First-principles data

formula & theory & remark & forward activation barrier from the adsorbed reactant [eV] \\
\hline
dissociation step *CHCNCH → *CHNC + *CH on the (10$\bar{1}$1) facet of Ru & r²SCAN+rVV10//rev-vdW-DF2 & the same calculation in rev-vdW-DF2 missed its lab check & 0.70 \\